Calculated properties

[PBEsol] BaTa2O6 (P4/mmm), neutral O-site vacancy (V_O) (6-fold site), 36 atoms per supercell (remark: doubtful: the moment doesn't fit the electron count, so bands are partly filled on this k-mesh): net spin moment of the cell = 1.434 μB, largest spin moment on one atom = 0.043 μB
[LDA] Li3H3N2 (Pm), neutral N vacancy (4-fold site), 32-atom cell (remark: doubtful): net spin moment of the cell = 0.333 μB, largest spin moment on one atom = 0.062 μB
[LDA] Na2AgSbCl6 (R3), substitutional Mn impurity at the Ag site (Mn_Ag), on 1 of 4 sublattice sites: net spin moment of the cell = 4 μB, largest spin moment on one atom = 4.519 μB
[r²SCAN+D3(BJ)] CsCu2Cl2I (P2_1/m), neutral interstitial I (I_i), 24 atoms per supercell: net spin moment of the cell = 1 μB, largest spin moment on one atom = 0.270 μB
[HLE17] MnI2O6 (P21), N substituting for O (site 6 of 6), 8.33% N (remark: not the ground state): net spin moment of the cell = 9 μB, largest spin moment on one atom = 4.606 μB
[r²SCAN+rVV10] Ga2Se2Te (I4_1md), substitutional Ti impurity at the Ga site (Ti_Ga), on 1 of 16 sublattice sites: net spin moment of the cell = 1 μB, largest spin moment on one atom = 0.861 μB
[PBEsol] Ruddlesden-Popper Sr2TiO4 (I4/mmm), Y substituting for Sr, 1 in 10 (remark: doubtful): net spin moment of the cell = 0.111 μB, largest spin moment on one atom = 0.016 μB
[vdW-DF] Cu2WO4 (P-1), substitutional Ca impurity at the Cu site (Ca_Cu) (site 1 of 5), on 1 of 8 sublattice sites (remark: doubtful): net spin moment of the cell = 0.001 μB, largest spin moment on one atom = 0.000 μB
[PBEsol] weberite Na2NiFeF7, neutral interstitial Kr atom (Kr_i), 44 atoms per supercell (remark: not the ground state): net spin moment of the cell = 28 μB, largest spin moment on one atom = 3.977 μB
[HISS] BaSrCaFeO6 (F-43m), Mg substituting for Ca, 1 in 4: net spin moment of the cell = 16 μB, largest spin moment on one atom = 2.782 μB
[r²SCAN] hexagonal WSi2 (P6222), Fe substituting for W, 1 in 9: net spin moment of the cell = 2.031 μB, largest spin moment on one atom = 2.095 μB
[r²SCAN+D3(BJ)] Cu3Nb2O8 (P-1), Lu substituting for Nb, 1 in 4 (remark: not the ground state): net spin moment of the cell = 4 μB, largest spin moment on one atom = 0.704 μB
[r²SCAN] TaIr3Al2 (P4/mmm), substitutional Ni impurity at the Al site (Ni_Al), on 1 of 8 sublattice sites (remark: doubtful): net spin moment of the cell = 1.841 μB
[PBEsol+SOC] Rb2LaNb2O7Cl (P4/mmm), substitutional N impurity at the O site (N_O) (6-fold site), N doping level: 14.3%: net spin moment of the cell = 1 μB, largest orbital moment on one atom, in size = 0.003 μB
[BEEF-vdW] stannite Cu2HgGeS4 (I-42m), substitutional Pd impurity at the Hg site (Pd_Hg), on 1 of 4 sublattice sites (remark: doubtful): net spin moment of the cell = 0.005 μB, largest spin moment on one atom = 0.001 μB
[WC] KLiS (P63/mmc), Cl substituting for S, 1 in 8 (remark: doubtful): net spin moment of the cell = 0.111 μB, largest spin moment on one atom = 0.001 μB
[LDA] Ba4PdP2 (I-42d), Ir substituting for Pd, 1 in 4 (remark: doubtful): net spin moment of the cell = 0.000 μB, largest spin moment on one atom = 0.000 μB
[r²SCAN] AlN (Fm-3m), substitutional Cr impurity at the Al site (Cr_Al), on 1 of 27 sublattice sites: net spin moment of the cell = 3 μB, largest spin moment on one atom = 2.534 μB
[PBEsol] LaFeAl2O6 (R3), neutral Al-site vacancy (V_Al) (site 1 of 2), 40 atoms per supercell (remark: not the ground state; doubtful: the moment doesn't fit the electron count, so bands are partly filled on this k-mesh): net spin moment of the cell = 15.43 μB, largest spin moment on one atom = 3.311 μB
[LDA+U] SrSnO3 (Imma), substitutional Mo impurity at the Sn site (Mo_Sn), on 1 of 8 sublattice sites (remark: doubtful: the k-mesh, or the interpolation on it, may be too coarse): net spin moment of the cell = 1.926 μB
[vdW-DF2] ScRh3C (Pm-3m), substitutional Mg impurity at the Sc site (Mg_Sc), on 1 of 8 sublattice sites (remark: doubtful): net spin moment of the cell = 0.001 μB, largest spin moment on one atom = 0.000 μB
[r²SCAN] Bi2Se3 (R-3c), substitutional Sn impurity at the Bi site (Sn_Bi), on 1 of 12 sublattice sites (remark: doubtful: the moment doesn't fit the electron count, so bands are partly filled on this k-mesh): net spin moment of the cell = 0.558 μB, largest spin moment on one atom = 0.100 μB
[mBEEF] In2Al5P4Sb3 (Cm), substitutional Sn impurity at the In site (Sn_In) (next to 4 P), Sn doping level: 10%: net spin moment of the cell = 1 μB, largest spin moment on one atom = 0.180 μB
[TM] NaC2O2 (P2_1/c), substitutional N impurity at the O site (N_O) (4-fold site), N doping level: 6.25%: net spin moment of the cell = 1 μB, largest spin moment on one atom = 0.395 μB